| Formula | Case | Functional | Remark | ΔE of the transition state vs. lone neutral DB, free H2 and one hole at E_VBM(Si0.5Ge0.5) [eV] |
|---|---|---|---|---|
| unsaturated bond on three-coordinate Si (nearest neighbors Ge, O and Si) near the boundary between SiO2 and the (001) face of Si0.5Ge0.5 strained to the lattice parameter of Si | 0.7 Å into the Si0.5Ge0.5 from interface 2, total charge +1, reaction: among the atoms of Si-H + H on an anion, a step that breaks O-H and forms H-H | HSE06 hybrid DFT | one path at one site in one model; a more direct path may be much lower; the H2 is bound to the site; this method missed its lab check | 0.49 |